At the r²SCAN + SOC level, negative charge carriers (e⁻) in InGaS₃ (space group Cmc2₁) shows a Seebeck coefficient at 900 K (doping 1e+18 per cm³) of -524 μV/K, a Seebeck coefficient at 900 K (doping 1e+19 per cm³) of -333 μV/K, a Seebeck coefficient at 900 K (doping 1e+20 per cm³) of -191 μV/K and a Seebeck coefficient at 900 K (doping 1e+21 per cm³) of -122 μV/K.